First-principles data

gaseous Ni(C2Me2)(CO)3, C2Me2: 2-butyne by PBE0-D3(BJ) → dipole moment μ 3.04 D, HOMO energy level -6.48 eV, calculated HOMO–LUMO gap 5.55 eV, vibrational zero-point energy 288.7 kJ mol⁻¹, entropy at 298 K and standard pressure 497 J/(mol K), strongest IR band position (harmonic) 2110 1/cm
beta-Ga2O3 (space group C2/m, monoclinic), Cu_{Ga} center, at the Ga site with 6 O neighbors (average distance 2.00 Å), spin moment 2 μB in the 0 charge state and 1 μB in the -1 charge state by DD-r2SCAN (remark: such barriers missed their lab check, and real ones can be far lower) → non-radiative electron-capture barrier by Marcus theory, starting from charge state 0 0.76 eV
cleavage of fluorine from surface-bound SiHF2, with SiHF and F both staying adsorbed, on tetragonal WSi2(112) terminated by silicon by optB88-vdW//rev-vdW-DF2 (remark: not checked against measurements; the surface itself rearranges) → reaction energy for separately adsorbed reactants and products -0.18 eV
Σ = 33 (441) symmetric tilt boundary about the [1-10] axis in fcc Ag by GGA-PBEsol (remark: the same calculation in r2SCAN missed its lab check; a lower structure may exist; may depend on the cell's size) → excess energy of the grain boundary per unit area 0.573 J/m^2
hcp Re (space group P63/mmc), r2SCAN structure by GGA-PBEsol (remark: the lattice has imaginary phonons at 295 K in one or more functionals) → areal ballistic conductance for transport normal to the (0001) plane 1.53 ×10¹⁵ S/m², areal ballistic conductance for transport normal to the (10-10) plane 1.14 ×10¹⁵ S/m², areal ballistic conductance for transport normal to the (11-20) plane 1.14 ×10¹⁵ S/m², areal ballistic conductance for transport normal to the (10-11) plane 1.24 ×10¹⁵ S/m²
wurtzite Al0.67Sc0.33N doped with 8.33% Y on the cation sites, (0001) thin film under +1% biaxial strain, one quasirandom Al28Sc16Y4N48 supercell by r²SCAN (remark: not checked against measurements) → longitudinal acoustic velocity along c (open circuit) 8.19 km s⁻¹
Ir(111), with a quarter layer of O in fcc hollows (2×2), F atom (bonded to Ir of the surface; one of 2 alike) of reacted SF4 (split into F2OS (with O from the slab, on Ir) and 2 × F (on Ir)), coverage 0.98 per nm² by r2SCAN ΔSCF on r2SCAN+rVV10 geometries (remark: not checked against measurements; other products may be lower) → F 1s BE shift (adsorbate-free surface's work function added, ref. average of the inequivalent S-bonded F atoms in SF4 gas) -6.39 eV, initial-state part of the F 1s shift (relative to F bonded to S in gaseous SF4, the mean over its unlike such atoms, after adding the adsorbate-free surface's work function) -2.43 eV, final-state (screening) part of the F 1s shift (relative to F bonded to S in gaseous SF4, the mean over its unlike such atoms, after adding the adsorbate-free surface's work function) -3.96 eV
baddeleyite (ZrO2), Si_{Zr}–H_{i}, charge -1, C1 symmetry, local vibrational mode: the 2nd highest of 6, a bend or wag of H across its bond to Si by r²SCAN → proportion of the vibrational mode's kinetic energy localised on the hydrogen of the defect 0.50, fraction of the mode's kinetic energy on one O atom 1.63 Å from the defect Si atom 0.26, proportion of the vibrational mode's kinetic energy localised on the silicon of the defect 0.10, fraction of the mode's kinetic energy on one O atom 1.64 Å from the defect Si atom 0.10
(01-12) Be surface (space group P6_3/mmc, hexagonal), 15.8 Å thick slab, cleaved between atomic layers 0.44 Å apart, reconstructed in a 2.26 × 10.60 Å surface cell, Be atom 1.47 Å below the topmost atom by r²SCAN → shortest Be-Be interatomic distance 2.167 Å
missing O atom near the interface of amorphous Al2O3 with amorphous InGa3Zn2O8, 0.3 Å into the amorphous InGa3Zn2O8 from interface 1, total charge 0, reaction: the O vacancy + H2 → 2 H on its cations by HSE06 + transition-state theory with a kT/h prefactor (remark: one path at one site in one model; not checked against measurements) → log10(k_forward [s⁻¹]), ZPE included, at 125 °C -3.9, log10(k_forward [s⁻¹]), ZPE included, at 400 °C 3.2
wurtzite ZnO, Mg_{Zn}–Na_{Zn}, net charge -1 e by r²SCAN → net Bader charge of one oxygen atom located 1.3 Å from the centre of the defect -1.39 e, net Bader charge of one oxygen atom located 2.1 Å from the centre of the defect -1.36 e, mean QTAIM charge q(O) of 2 atoms 2.7 Å from the centre of the defect -1.29 e, mean QTAIM charge q(Zn) of 2 atoms 2.8 Å from the centre of the defect 1.26 e, mean QTAIM charge q(O) of 2 atoms 3.1 Å from the centre of the defect -1.35 e, net Bader charge of one oxygen atom located 3.6 Å from the centre of the defect -1.29 e
(0001)-oriented wurtzite Ga0.67Sc0.33N between short-circuited nitrogen-terminated TaN(111) electrodes, 8 cation layers, ordered alloy whose minority cations form zigzag chains, rocksalt TaN pseudomorphic to the film, single ferroelectric domain, abrupt junctions by RPBE on r2SCAN+rVV10 geometries (remark: not checked against measurements; the electrode is strained by up to 6.5%; an electrode reconstructed) → Ez in the film (+z along the out-of-plane polarization) -1.8 MV/cm